DFT results

Calculations on Ti substituting for Ta in TaNb3CN3 (P4mm) (1 in 4) with DFT-LDA yield a ΔE_sub of -1.56 eV. With GGA-PBE, we obtain for a Co dopant on a Fe site (Co_Fe) (site 1 of 2) in LaBiFe2O6 (R3) (1-in-6 replacement) a ΔE_sub of 1.21 eV. With MACE-MPA-0 (machine-learned potential), we obtain for Sb substituting for Co in CoSe (P-3m1) (1 in 18) a ΔE_sub of 2.03 eV. Calculations on a Cl dopant on an O site (Cl_O) (next to 2 Hf and 1 Sn) in HfSnO4 (Cmmm) (1-in-16 replacement) with GGA-PBE yield a ΔE_sub of 3.83 eV. With r2SCAN meta-GGA, we obtain for In substituting for Al in gamma-TiAl (P4/mmm) (1 in 16) a ΔE_sub of 0.49 eV. Calculations on a Zn dopant on a Co site (Zn_Co) in CoNiSi4 (P4/mmm) (1-in-4 replacement) with GGA-PBEsol yield a ΔE_sub of 3.67 eV. Calculations on a Ba dopant on a La site (Ba_La) in LiLaSb2 (P4/nmm) (1-in-8 replacement) with PET-MAD-S 1.6 (machine-learned potential) yield a ΔE_sub of 0.83 eV. Calculations on a N dopant on a C site (N_C) in rock-salt VC (1-in-16 replacement) with GGA-PBEsol yield a ΔE_sub of -1.46 eV. Calculations on a Cl dopant on an O site (Cl_O) (site 1 of 2) in Ti3O (P-31c) (1-in-12 replacement) with r2SCAN meta-GGA (remark: doubtful) yield a ΔE_sub of 5.38 eV. With WC, we obtain for substitutional Hg (Hg_Ag) in 3C-Ag (1-in-27 replacement) (remark: doubtful: it includes the strain energy of another functional's geometry) a ΔE_sub of -0.36 eV. Calculations on a Ge dopant on an In site (Ge_In) in HgInGaTe4 (I-4) (1-in-5 replacement) with r2SCAN+rVV10 (remark: doubtful: it includes the strain energy of another functional's geometry) yield a ΔE_sub of 1.55 eV. With DFT-LDA, we obtain for a Se dopant on an As site (Se_As) (site 6 of 7) in Ga4Al3As7 (P1) (1-in-14 replacement) (remark: doubtful) a ΔE_sub of 0.31 eV. With GGA-PBEsol, we obtain for an In dopant on a Si site (In_Si) (12-fold site) in TiSi2 (C2/c) (1-in-20 replacement) a ΔE_sub of 1.59 eV. Calculations on an In dopant on a Sn site (In_Sn) in SnSi2Ge3 (P3m1) (1-in-4 replacement) with GGA-PBE (remark: doubtful) yield a ΔE_sub of 0.10 eV. With r2SCAN meta-GGA, we obtain for a Ge dopant on an As site (Ge_As) in lautite (CuAsS) (1-in-8 replacement) a ΔE_sub of -0.16 eV. With PET-MAD-S 1.6 (machine-learned potential), we obtain for a Sb dopant on a Si site (Sb_Si) in ε-FeSi-type NiSi (1-in-16 replacement) a ΔE_sub of 2.09 eV.